Simulation summary

formula & symmetry & system & functional & remark & result \\
\hline
amorphous WO$_{3}$ with an OH density of 4.1 nm⁻², as a model of native W oxide & - & reaction O-H* + MoCl5 → O-MoCl4* + HCl at a full inhibitor layer of (dimethylamino)trimethylsilane (bound by SiMe3(NMe2) + H* → SiC3H9* + C2H7N; 2.7 per nm²), less one molecule per cell,, lateral cell area 1.46 nm², under 10 Pa of gas & transition-state theory on r2SCAN+rVV10 & not checked against measurements; a product has no bond to the surface, and might desorb; a surface atom is drawn up, over an unknown barrier; may be too low, as electrons probably enter the slab's coarsely sampled conduction band; one patch of a glass that a learned potential made; with estimated vibrations & −k$_{B}$ d ln k$_{des}$/d(1/T) of the gaseous product at 400 °C 0.29 eV; log10 of the frequency factor for desorption of the gaseous product in s⁻¹ at 400 °C 14.7; log10[k$_{des}$(product) (s⁻¹)] at 400 °C 12.5 \\
B$_{4}$C (tetraboron carbide) & #8 & silicon interstitial ($\mathrm{Si_{i}}$), under the most favourable growth conditions for the dopant, Δμ_Si = -0.08 eV relative to the elemental phase & r2SCAN with HSE06 band edges & a lower state may be missing; the guest may have taken a host atom's site; not checked against measurements & formation energy (charge 0, Fermi level at VBM) 6.21 eV; formation energy (charge -2, Fermi level at VBM) 11.25 eV; formation energy with the Fermi level at midgap 6.21 eV \\
amorphous SiO$_{2}$ with a surface OH density of 4.1 nm⁻² & - & Al atom (bonded to 3 C, and to O of the surface) of intact adsorbed AlMe3, surface coverage 0.69 nm⁻² & r2SCAN ΔSCF on r2SCAN+rVV10 geometries & not checked against measurements; one small patch, and a learned potential made the glass; the surface is metastable, as it has a lower form; at best metastable, as a reacted form is lower & Al 2p3/2 XPS binding energy relative to that of Al with 3 C neighbours in trimethylaluminium vapour -1.64 eV; initial-state part of the Al 2p3/2 shift (relative to Al bonded to 3 C in gaseous AlMe3) -0.84 eV; final-state (screening) part of the Al 2p3/2 shift (relative to Al bonded to 3 C in gaseous AlMe3) -0.80 eV \\
gaseous OsOF2 & - & name: difluorooxoosmium & binary-encounter-Bethe (BEB) theory on Hartree-Fock orbitals with an ωB97M-V threshold & not checked against measurements; Hartree-Fock's electronic state may differ from DFT's & electron-impact TICS at 100 eV 7.45 Å²; electron-impact TICS at 200 eV 6.68 Å²; electron-impact TICS at 500 eV 4.34 Å²; electron-impact TICS at 1000 eV 2.75 Å² \\
initially unpassivated molybdenum (110) surface with hydrogen adsorbed to an areal density of 28.6 atoms/nm² & - & reaction H(g) → H(surface), surface area of 0.84 nm² per cell & rev-vdW-DF2//r2SCAN+rVV10 & r2SCAN+rVV10 missed its lab check; a rebuilt layer, which a real surface needn't reach & avg. reaction energy, zero to current coverage -2.72 eV \\
In/Ta co-substituted Pca2₁ Hf$_{0.5}$Zr$_{0.5}$O$_{2}$ (In on 12.5% of cation sites, Ta on 12.5% of cation sites) & - & cell relaxed to zero stress, single Hf$_{12}$Zr$_{12}$In$_{4}$Ta$_{4}$O$_{64}$ SQS, all units switched together through Pbcm, oxygen penetrating the cation planes & HSE06 on r2SCAN+rVV10 geometries & not checked against measurements & transition-state energy for polarization switching, relative to the initial polar state 168.3 meV per formula unit \\
D023 ZrAl3 & I4/mmm & - & optB88-vdW//rev-vdW-DF2 & - & enthalpy of formation at 298 K (harmonic approximation) -0.494 eV/atom \\
CH$_{3}$C* → CH$_{2}$C* + H* on Al/Ni-terminated NiAl(110) & - & - & RPBE//rev-vdW-DF2 & not checked against measurements & Δ$_{r}$E for separately adsorbed species 0.40 eV \\
pair of neutral Zr and Sb atoms in vacuum & - & lowest electronic state found, head-on collision, vs. center-of-mass energy & scalar-relativistic MP2 & not checked against measurements; less sure, as one determinant describes the pair poorly & distance of closest approach r$_{0}$ at E = 3 eV 1.951 Å; distance of closest approach r$_{0}$ at E = 10 eV 1.777 Å \\
Y/Ta co-substituted Pca2₁ Hf$_{0.5}$Zr$_{0.5}$O$_{2}$ (Y on 3.12% of cation sites, Ta on 3.12% of cation sites) & - & stress-free, Hf$_{15}$Zr$_{15}$YTaO$_{64}$ SQS supercell, one configuration & HSE06 hybrid DFT & not checked against measurements & unit-cell dimension a 5.261 Å; unit-cell parameter b 5.050 Å; c-axis lattice constant 5.078 Å \\
Al3Sc & Pm-3m & free-standing 3.06 nm thick (100) film, 15 atomic layers, both faces Al-terminated & r2SCAN meta-GGA & - & g(E$_{F}$), electronic density of states per atom at the Fermi level 0.282 states/(eV atom) \\
4H-carborundum & - & copper incorporated on the carbon sublattice ($\mathrm{Cu_{C}}$), 1×10²⁰ cm⁻³ neutral defects on carbon k sites in 4H, 3 unpaired spins each & PBEsol (partly with r2SCAN force constants) + T-matrix and Boltzmann transport & the same calculation in r2SCAN missed its lab check; leaves out scattering by the defect's spin or reorientation; from a small supercell, whose images affect the defect strongly & κ$_{L}$ (⊥ c, 300 K) 163 W/mK; c-axis lattice thermal conductivity κ$_{L}$ at 300 K 146 W/mK \\
V_O in amorphous In-Ga-Zn-O (In:Ga:Zn = 1:2:1 at. ratio) & - & sample-averaged, Fermi level at the conduction band minimum (n-type limit), ½O$_{2}$ reference & HISS & a learned potential made the glass; not checked against measurements & defect formation energy at the lowest-energy site, q = +2 3.32 eV; defect formation energy at the lowest-energy site, q = 0 2.86 eV \\
Al$_{0.25}$Ga$_{0.75}$N capped with Si$_{3}$N$_{4}$ on its polar surfaces & - & N atom (bonded to 1 H at 1.02 Å and 3 Si at 1.79 to 1.91 Å; 3.4 Å from the defect's centre; 3.2 Å into the amorphous Si3N4 from the interface at the metal face (0001) of Al0.25Ga0.75N) at an N vacancy (charge 0; spin moment 1 μB; 3.4 Å into the amorphous Si3N4 from the interface at the metal face (0001) of Al0.25Ga0.75N) in a stack & HSE06 ΔSCF & atoms' shifts narrowly missed their lab check; one small model of the interface; the mean of any spin-split line & N 1s chemical shift relative to the same atom in the absence of the defect 2.19 eV \\
amorphous HfO2 with 6.7 OH per nm² & - & reaction [C2H5S]* + HfCl4 → Cl* + [C2H5S]HfCl3 at a full inhibitor layer of ethanethiol (bound by EtSH + OH* → C2H5S* + H2O; 3.3 per nm²), less one molecule per cell,, 1.19 nm² cell, gas at 10 Pa & transition-state theory on ωB97M-V//r2SCAN+rVV10 & not checked against measurements; from a constrained structure, not a true saddle; in the adsorbed product the ligand only bridges to the surface; one patch of a glass that a learned potential made; the true top may be higher; with estimated vibrations & decadic logarithm of the reverse reaction rate constant, k in s⁻¹, at 250 °C 7.5 \\
reaction Rh(acac)3(g) + 3/2 CH3CH2OH(g) → Rh(s) + 3 Hacac(g) + 3/2 CH3CHO(g) & - & Hacac: acetylacetone (enol), acac: acetylacetonate & r2SCAN+rVV10//rev-vdW-DF2 & this method missed its lab check, putting depositions too far uphill & ΔE$_{rxn}$ (electronic) 0.97 eV; ΔG$_{rxn}$ (200 °C, each gas at 1 bar) -1.11 eV; ΔG$_{rxn}$ (300 °C, each gas at 1 bar) -1.48 eV; ΔG$_{rxn}$ (400 °C, each gas at 1 bar) -1.85 eV \\